Computed values

According to PBEsol on HSE06 geometries, O-site Cl paired with a vacancy on the O sublattice (ClO–VO) in monoclinic ZrO2 (charge 0, spin 1/2, on the O site with 3 Zr at a mean 2.09 Å and the O site with 3 Zr at a mean 2.09 Å, about C1 symmetry, nucleus: Zr with 6 O at 2.03 to 2.32 Å and 1 Cl at 2.47 Å, 4.59 Å from the atom with the most spin) (remark: not checked against measurements) has a ⁹¹Zr quadrupole coupling constant C_Q of -30.2 MHz.